Simulation summary

r2SCAN+rVV10 gives the (10-13) surface of BaAgSb (space group P63/mmc) (remark: perhaps lowered by a distortion) an E_surf of 0.82 J m-2.
r2SCAN gives hexagonal Gd1 P1 Pt1 (space group P-6m2) a theoretical density of 10.92 g/cm^3, a decomposition energy (negative if stable) of -86 meV/atom, a cohesive energy of the solid of 5.85 eV atom⁻¹ and an electronic DOS g(EF) of 0.28 per eV per atom.
PBE gives trigonal Ni3 S5 Ti1 (space group P3m1) a V/N of 17.6 Å³/atom.
r2SCAN+rVV10 gives tetragonal Li2 Nb8 Pt2 Rh7 (space group I4/mmm) a V/N of 15.3 Å³/atom.
VASP (PBEsol with hybrid band edges) gives GaAs, doped with 10^18.2 cm⁻³ Zn, grown at 640 °C with anion share 0.4 and 10^−1 bar of hydrogen, annealed at 475 °C (remark: in holes, at the solubility limit) a log10 of the maximum achievable doping in cm⁻³ of 19.38.
r2SCAN predicts that trigonal B4 Hf3 In6 Sn3 (space group P-3m1) has a formation energy of -0.40 eV atom⁻¹.
r2SCAN gives LuMg3 (space group P4/nmm) a formation energy of -0.03 eV atom⁻¹.
PBE gives tetragonal Ga1 Re1 (space group P4/nmm) a V/N of 14.7 Å³/atom.
the study of a defect in HSE06 (on r2SCAN+rVV10's structures) gives S replacing Cl in cubic thallium chloride (TlCl) (space group Pm-3m) a donor level below the CBM (HSE06) of 1.91 eV and a defect acceptor charge transition level (CTL) relative to EV from the HSE06 hybrid functional of 0.83 eV.
r2SCAN+rVV10 gives ThOSe (space group P4/nmm) a theoretical density of 9.48 g/cm^3, a decomposition energy (negative if stable) of -61 meV/atom and a cohesive energy of the solid of 7.20 eV atom⁻¹. In the lab, it shows a density of 9.49 g/cm³ (PbFCl type, X-ray density, X-ray diffraction).
r2SCAN predicts that orthorhombic Si4 V1 W1 (space group F222) (remark: the magnetic order is undecided) has a maximum local magnetic moment of 0.62 μB, a saturation magnetisation μ_0M_s of 0.12 T, a Fermi-level spin polarization magnitude of 18 % and an energy by which FM order is favored over the best competing order of 3 meV per magnetic atom.
Our DFT code (PBEsol) predicts that InAs: InAs with 4 As added, in charge state +1, structure cc106a has a relative energy (starting structure = 0) of -0.30 eV.